| Crystal | System | Method | Remark | Ge 2p BE shift vs. pristine crystal [eV] |
|---|---|---|---|---|
| germanium (Ge) | Bi_Ge–Fᵢ complex, at the measured lattice, charge 0, atom: Ge with 1 F at 1.94 Å, 3 Ge at 2.45 Å and 1 Bi at 2.80 Å, 1.9 Å from the defect | PBEsol ΔSCF on r2SCAN geometries | such values missed their lab check; one k-point can split like atoms by about 0.3 eV | 0.20 |